{"compound": "lattice diffusion of S in fcc Au", "method": "GGA-PBEsol", "remark": "the same calculation in r2SCAN missed its lab check", "energy difference between substitutional S and the most stable state of S there [eV]": 0.00, "ΔE(S_Au–V_Au) vs. the lowest-energy S configuration there [eV]": 0.22, "ΔE_int for S (interstitial or interstitialcy, relative to the most stable S state there) [eV]": 1.47}